First-principles data

Formula  Symmetry  Case  Functional  Remark  E$_f$ [eV]
Mo$_3$S$_6$Se$_2$V  P3m1  neutral O interstitial, 36-atom simulation cell, with respect to the elemental phases  rVV10  doubtful: the cells may differ in a second way, such as a distortion that only some of them made, so their differences needn't come from the stated change  -0.97
Pt$_2$Ru$_3$W$_3$  Pmmm  neutral Pt-on-W antisite (next to 4 Pt, 4 Ru and 4 W), 32-atom simulation cell, with respect to the elemental phases  r2SCAN+SOC  doubtful: it includes the strain energy of another functional's geometry  -0.16
Al$_3$NP$_2$  P3m1  neutral vacancy on the N sublattice (4-fold site), 36-atom simulation cell, with respect to the elemental phases  LDA  doubtful: it includes the strain energy of another functional's geometry  3.39
MgO$_7$Zn$_6$  Imm2  neutral O self-interstitial, 28-atom simulation cell, with respect to the elemental phases  LDA  doubtful: it includes the strain energy of another functional's geometry  1.00